Calculated properties

| Compound | Space group | System | Theory | Theoretical VBM–CBM gap [eV] |
|---|---|---|---|---|
| KRbCdSnCl₆ | #146 | - | DFT-LDA | 2.03 |
| TeBr3 | Cm | - | HSE06+D3 | 2.93 |
| Ba₃PbZr₂O₉ | #164 | - | revPBE0 | 5.35 |
| Pb₄Cd₂S₃Se₃ | #12 | +0.75% uniaxial strain parallel to [010] | mTASK | 1.33 |
| FrK₃I₄ | #65 | - | DD-RSH-CAM | 6.31 |
| Nb₂MoO₈ | #8 | - | HSE06 hybrid DFT | 2.72 |
| GaAl3BP5 | R3m | on the lattice of GaAl3BAs5 | HSE06 hybrid DFT | 1.35 |
| YAuInAl₄ | #123 | lattice fixed to that of YRhInAl₄ | HSE06 hybrid DFT | 0.00 |